DFT results

- SmPt3Ge (space group P4mm): DFT (r2SCAN) density 14.21 g/cm³, energy above competing phases -1 meV/atom, states at Fermi level 0.45 per eV per atom
- BaTi3Sb4 (space group Fmmm): r2SCAN+rVV10 shear modulus 38 GPa, Young's modulus 94 GPa
- CdInPS(11-20) surface (space group R3m): r2SCAN+rVV10 ionization energy 5.78 eV
- Bi24O37 (space group P1): DFT (r2SCAN) shear modulus 32 GPa, Young's modulus 76 GPa